Simulation summary

Task: estimate the r2SCAN meta-GGA result for the (1 1 1) face of indium phosphide InP (space group F-43m) (one face of a slab cut with steps, 20.5 Å thick, lateral cell 8.35 by 8.35 Å, included angle 60°, P lying 0.13 Å under that face's outermost atom) (remark: may depend on the slab's thickness).
Answer: QTAIM atomic charge -1.00 e and minimum P-In distance 2.593 Å

Q: What does r2SCAN meta-GGA give for the (2 1 1) face of lithium fluoride LiF (space group Fm-3m) (outermost F atom of a stepped slab, thickness 15.5 Å, in-plane cell 5.64 Å × 6.91 Å) (remark: the clean faces are a reconstruction, which may need heat to form)?
A: The QTAIM atomic charge is -0.91 e and the minimum F-Li distance is 1.835 Å.

Q: What does r2SCAN meta-GGA give for BP(1 0 0) surface (space group F-43m) (18.1 Å slab, cut between atomic planes 1.13 Å apart, with P outermost on one side and B on the other, reconstructed in a cell of 3.21 × 6.41 Å, on the side cut with P outermost, for the P atom 2.06 Å below the outermost atom) (remark: may depend on the slab's thickness)?
A: The QTAIM atomic charge is -0.56 e and the minimum P-B distance is 1.986 Å.

Q: What does r2SCAN meta-GGA give for the (1 1 1) face of beryllium selenide BeSe (space group F-43m) (one face of a slab cut with steps, 20.9 Å thick, lateral cell 7.31 by 7.31 Å, included angle 60°, Be lying 2.42 Å under that face's outermost atom) (remark: may depend on the slab's thickness)?
A: The QTAIM atomic charge is 1.61 e and the minimum Be-Se distance is 2.227 Å.

Task: estimate the r2SCAN meta-GGA result for the (1 1 1) face of titanium nitride TiN (space group Fm-3m) (one face of a slab cut with steps, 17.1 Å thick, lateral cell 5.98 by 5.98 Å, included angle 60°, Ti lying 1.03 Å under that face's outermost atom) (remark: r2SCAN probably overstates the clean faces' magnetism).
Answer: QTAIM atomic charge 1.82 e and minimum Ti-N distance 1.929 Å

Task: estimate the r2SCAN meta-GGA result for the (01-12) face of tantalum nitride TaN (space group P-6m2) (WC-type structure, 16.3 Å slab, cut between atomic planes 0.42 Å apart, with N outermost on one side and Ta on the other, reconstructed in a cell of 2.94 × 11.69 Å, on the side cut with Ta outermost, for the Ta atom 1.11 Å below the outermost atom) (remark: r2SCAN probably overstates the clean faces' magnetism).
Answer: QTAIM atomic charge 1.13 e, minimum Ta-N distance 2.202 Å and site-resolved magnetic moment 0.01 μ_B

Q: What does r2SCAN meta-GGA give for the (2 1 1) face of Co-Al compound CoAl (space group Pm-3m) (16.1 Å thick slab, stepped cleavage, 4.88 × 7.98 Å surface cell, Co atom 0.16 Å below the topmost atom)?
A: The QTAIM atomic charge is -1.72 e and the minimum Co-Al distance is 2.286 Å.

Q: What does r2SCAN meta-GGA give for the (210) surface of Mo (space group Im-3m) (15.5 Å slab, with a stepped cut in a cell of 3.15 × 14.09 Å, for the Mo atom 1.19 Å below the outermost atom) (remark: r2SCAN probably overstates the clean faces' magnetism)?
A: The QTAIM atomic charge is 0.02 e and the nearest-neighbor Mo-Mo distance is 2.547 Å.